Simulation summary

Si(100)-(2×1) with two Cl atoms per dimer, one at each end, surface Si atom (bonded to 4 Si and Cl; 2.9 Å below the adsorbate-free surface's top heavy atom) beside intact adsorbed 1,3-dimethylimidazol-2-ylidene, adsorption density 0.85 nm⁻² by r2SCAN+rVV10 (remark: a bond of the surface opens) -> smallest bond length d(Si–Si) 2.35 Å, d_max(Si–Si) 2.50 Å, silicon–chlorine bond length 2.45 Å